* orthorhombic titanium tantalum niobium boride TiTa₂Nb₂B₆ (space group #65): r2SCAN meta-GGA (remark: metallic, and in good metals electrons carry most of the heat) bulk/shear modulus ratio 1.24, speed of longitudinal sound waves 7.87 km/s, shear wave velocity 4.91 km/s, mean acoustic wave velocity 5.41 km/s, θ_Debye 734 K, theoretical minimum κL 2.0 W m-1 K-1
* C6H15BrN2O4 (space group P21): r2SCAN+rVV10 bulk/shear modulus ratio 3.06, speed of longitudinal sound waves 3.59 km/s, shear wave velocity 1.71 km/s, mean acoustic wave velocity 1.93 km/s, θ_Debye 273 K, theoretical minimum κL 0.88 W m-1 K-1
* HfPdP (space group P-62m): r2SCAN meta-GGA (remark: metallic, and in good metals electrons carry most of the heat) bulk/shear modulus ratio 2.43, speed of longitudinal sound waves 4.92 km/s, shear wave velocity 2.54 km/s, mean acoustic wave velocity 2.84 km/s, θ_Debye 337 K, theoretical minimum κL 0.89 W m-1 K-1
* MnCoPtAl (space group F-43m): r2SCAN meta-GGA (remark: metallic, and in good metals electrons carry most of the heat) bulk/shear modulus ratio 2.10, speed of longitudinal sound waves 5.38 km/s, shear wave velocity 2.90 km/s, mean acoustic wave velocity 3.24 km/s, θ_Debye 408 K, theoretical minimum κL 1.1 W m-1 K-1
* rhombohedral silver nickel ruthenium oxide AgNi₂RuO₆ (space group #146): r2SCAN+U bulk/shear modulus ratio 2.50, speed of longitudinal sound waves 6.31 km/s, shear wave velocity 3.22 km/s, mean acoustic wave velocity 3.61 km/s, θ_Debye 488 K, theoretical minimum κL 1.5 W m-1 K-1
* Na8SnSb4 (space group Fd-3m): r2SCAN+rVV10 bulk/shear modulus ratio 2.10, speed of longitudinal sound waves 3.28 km/s, shear wave velocity 1.77 km/s, mean acoustic wave velocity 1.98 km/s, θ_Debye 188 K, theoretical minimum κL 0.39 W m-1 K-1
* SmAgS2 (space group P43212): r2SCAN meta-GGA bulk/shear modulus ratio 2.42, speed of longitudinal sound waves 3.82 km/s, shear wave velocity 1.97 km/s, mean acoustic wave velocity 2.21 km/s, θ_Debye 228 K, theoretical minimum κL 0.52 W m-1 K-1
* ZrV4Mo5 (space group P4/mmm): r2SCAN meta-GGA (remark: metallic, and in good metals electrons carry most of the heat) bulk/shear modulus ratio 5.00, speed of longitudinal sound waves 5.59 km/s, shear wave velocity 2.22 km/s, mean acoustic wave velocity 2.52 km/s, θ_Debye 303 K, theoretical minimum κL 0.91 W m-1 K-1
* Cs2Pa3PuO12 (space group R-3m): r2SCAN meta-GGA bulk/shear modulus ratio 1.82, speed of longitudinal sound waves 4.36 km/s, shear wave velocity 2.46 km/s, mean acoustic wave velocity 2.73 km/s, θ_Debye 300 K, theoretical minimum κL 0.70 W m-1 K-1
* cubic hafnium zinc silicide Hf₆Zn₂₃Si (space group #225): r2SCAN meta-GGA (remark: metallic, and in good metals electrons carry most of the heat) bulk/shear modulus ratio 1.80, speed of longitudinal sound waves 4.65 km/s, shear wave velocity 2.63 km/s, mean acoustic wave velocity 2.92 km/s, θ_Debye 352 K, theoretical minimum κL 0.90 W m-1 K-1
* orthorhombic gallium tantalum oxide GaTaO₄ (space group #33): r2SCAN meta-GGA bulk/shear modulus ratio 2.48, speed of longitudinal sound waves 6.35 km/s, shear wave velocity 3.25 km/s, mean acoustic wave velocity 3.64 km/s, θ_Debye 493 K, theoretical minimum κL 1.5 W m-1 K-1
* La2Al2Ge3 (space group C2/m): r2SCAN meta-GGA (remark: metallic, and in good metals electrons carry most of the heat) bulk/shear modulus ratio 1.86, speed of longitudinal sound waves 4.71 km/s, shear wave velocity 2.64 km/s, mean acoustic wave velocity 2.93 km/s, θ_Debye 303 K, theoretical minimum κL 0.67 W m-1 K-1